First-principles data

| Compound | Symmetry | System | experiment | Method | Remark | Result |
|---|---|---|---|---|---|---|
| CrCo₈ | I4/mmm, #139 | Ni_Co defect (next to 11 Co and 1 Cr), 1 in 24 | - | r²SCAN | doubtful: the cells may be in different spin or electronic states, so their differences needn't come from the stated change | cell length a 7.493 angstrom; lattice parameter c 3.523 angstrom; ⟨d⟩ from the doped site to its 12 NNs 2.493 angstrom; change in average atomic volume -1.575 % |
| SrCu2O2 | I41/amd | Ag substituting for Cu, 1 in 12 | undoped SrCu2O2 (tetragonal, I41/amd): band gap 3.3 eV (direct) | HSE | - | computed maximum gap around the Fermi energy 3.153 eV; computed electronic gap between occupied and empty levels 3.153 eV |
| Ti₄CuSi₄ | C2/m, #12 | (010) slab, 7.2 Å film | - | DFT-LDA | doubtful: it includes the strain energy of another functional's geometry | surface energy 2.8 J m⁻² |
| CrB-type yttrium monosilicide | - | (001) slab, 22.8 Å film | - | r2SCAN+D3(BJ)-ATM | - | density of states within about 0.2 eV of the Fermi energy 0.513 states/eV per atom |
| CaY₂Cu₆ | P6/mmm, #191 | (101̄0) slab, 18.8 Å film | - | HSE | - | WF 3.5 eV |
| Ti₇CuAl₆ | P2/m, #10 | Mo_Ti defect (site 2 of 4), 1 in 14 | - | DFT-LDA | doubtful: it includes the strain energy of another functional's geometry | substitutional energy 0.3 eV |
| BaTeO4 | P21/c | (001) surface, 13.5 Å film | - | r²SCAN | - | surface energy 0.5 J m⁻² |
| LaFeSi | P4/nmm, #129 | - | - | PBEsol+DMFT | - | largest long-lived d-shell local moment in the paramagnetic state 0.291 μB; max. instantaneous d moment 1.721 μB; m*/m_band 1.259 |
| CaTi2O4 | Cmcm | P substituting for O (next to 2 Ca and 3 Ti), 1 in 24 | - | r²SCAN | - | cell length a 3.102 angstrom; b 9.765 angstrom; lattice parameter c 10.20 angstrom; ⟨d⟩ from the doped site to its 5 NNs 2.392 angstrom; change in average atomic volume 3.326 % |
| CaZn | Cmcm, #63 | Heᵢ (q = 0) defect, 24-atom cell, Zn-rich | - | r²SCAN | - | ΔEf 1.0 eV |
| ordered GaP₀.₃₇₅As₀.₅Sb₀.₁₂₅ | Pm, #6 | P_As (q = 0) defect (site 3 of 4), 32-atom cell, from the pure elements | - | PET-OMat-S+D3(BJ) (machine-learned potential) | - | ΔEf -0.2 eV |
| TiRu₃Al₂ | P4/mmm, #123 | Vac_Ru (q = 0) defect (next to 8 Al), 24-atom cell, from the pure elements | - | r²SCAN | - | ΔEf 1.6 eV |
| NbOBrI₂ | C2/m, #12 | Mo_Nb defect, 1 in 6 | - | CAM-B3LYP | doubtful: the result may have an error that comes from the set-up or the analysis | highest spin magnetic moment among all atomic sites 0.567 μB |
| ZrGe₂O₆ | C2/c, #15 | Sc_Zr defect, 1 in 4 | - | r²SCAN | doubtful: the cell may not be fully relaxed | cell length a 10.28 angstrom; b 9.305 angstrom; lattice parameter c 5.656 angstrom; ⟨d⟩ from the doped site to its 6 NNs 2.107 angstrom; change in average atomic volume -0.211 % |
| Y4SnSbSeS | P2/m | - | - | HSE | - | bulk modulus K 69 GPa |
| ordered Hf₀.₅Ti₀.₅VO₄ | Cmmm, #65 | (100) slab, 9.7 Å film | - | BEEF-vdW | - | WF 6.3 eV |